DFT results

Ba2CuZnO4 (P4/mmm, #123), Al_Cu, 1 of 4 replaced
functional: DFT-r2SCAN
density of states within about 0.4 eV of the Fermi energy: 0.139 states/eV per atom

Fe6Co4PdNi (P4mm, #99), Mn_Fe (site 6 of 6), Mn doping level: 16.7%
functional: WC
density of states within about 0.4 eV of the Fermi energy: 0.952 states/eV per atom
spin polarization near EF: -41.81 %
net μ_spin per cell: 24.6 Bohr magnetons
maximum site-projected spin moment: 2.950 Bohr magnetons

TiCu2(100) surface (Cmcm, #63), t_film = 7.9 Å
functional: HISS
density of states within about 0.4 eV of the Fermi energy: 0.631 states/eV per atom

Au2GaSn2 (Cmc21, #36), Cd_Ga, 1 of 6 replaced
functional: DFT-HSE06
density of states within about 0.4 eV of the Fermi energy: 0.270 states/eV per atom

Sr2AuIn6 (P-3, #147), V_Sr^{0}, 27-atom supercell
functional: r²SCAN+SOC
density of states within about 0.4 eV of the Fermi energy: 0.457 states/eV per atom

Zr2TaNbTe8 (P-3m1, #164), Se_Te (site 1 of 4), 1 of 24 replaced
functional: rVV10
density of states within about 0.4 eV of the Fermi energy: 0.545 states/eV per atom

Ti2AlC MAX phase, Ir_Al, 1 of 8 replaced
functional: optB88-vdW
density of states within about 0.4 eV of the Fermi energy: 0.542 states/eV per atom

Sc2Se (I4/mmm, #139)
functional: DFT-r2SCAN
density of states within about 0.4 eV of the Fermi energy: 0.738 states/eV per atom

TaNbCu2Al2 (Amm2, #38), V_Cu^{0} (site 3 of 3), 36-atom supercell
functional: DFT-r2SCAN
remark: doubtful: the average over energy may be far from the value at the Fermi level itself, and can even change the other way
density of states within about 0.4 eV of the Fermi energy: 0.657 states/eV per atom

Mo2V2S3Te5 (P3m1, #156), In_Mo (site 1 of 2), 1 of 6 replaced
functional: r²SCAN+rVV10
density of states within about 0.4 eV of the Fermi energy: 0.337 states/eV per atom
spin polarization near EF: 8.81 %
net μ_spin per cell: 8.761 Bohr magnetons
maximum site-projected spin moment: 1.277 Bohr magnetons

luzonite Cu3AsS4
functional: MS-B86bl
density of states within about 0.4 eV of the Fermi energy: 0.178 states/eV per atom

NbW2AlN4 (Pm, #6), V_N^{0} (site 1 of 4), 32-atom supercell
functional: HSE12
remark: doubtful: the average over energy may be far from the value at the Fermi level itself, and can even change the other way
density of states within about 0.4 eV of the Fermi energy: 0.178 states/eV per atom

PtAg4 (R-3m, #166), Au_Ag (next to 12 Ag), 1 of 28 replaced
functional: DFT-PBEsol
density of states within about 0.4 eV of the Fermi energy: 0.324 states/eV per atom

MnPt4Fe5 (P4/m, #83)
functional: DFT-PBEsol
remark: doubtful
density of states within about 0.4 eV of the Fermi energy: 0.874 states/eV per atom

Ge3Si11C2 (P1)
functional: DFT-HSE06
density of states within about 0.4 eV of the Fermi energy: 0.051 states/eV per atom

filled β-Mn-type Mo3Ni2N
functional: HISS
remark: doubtful: the average over energy may be far from the value at the Fermi level itself, and can even change the other way
density of states within about 0.4 eV of the Fermi energy: 0.387 states/eV per atom